According to r2SCAN meta-GGA, V10Mo(1 0 0) surface [C2/m] (15.9 Å thin film) has a density of states within about 0.2 eV of the Fermi energy of 1.299 states/eV per atom.

According to r2SCAN meta-GGA, Bi substituting for Se in FrLiHgSe2 [I-4m2] (1 in 10) has a lattice parameter a of 4.461 Å, a c lattice constant of 15.29 Å, an average distance from the impurity site to the 4 nearest atoms of 3.005 Å and an atomic volume change ΔΩ/Ω0 of 2.689 %.

At the r2SCAN+D3(BJ)-ATM level, a sheet of V2Pt3S3Se7 [Cm] (1 layer) (remark: doubtful: it includes the strain energy of another functional's geometry) shows a formation energy per atom of -0.54 eV/atom.

According to PET-OMat-S (machine-learned potential), TaNb6Ru7 [C2/m] has a mean atomic volume of 16.1 Å³/atom.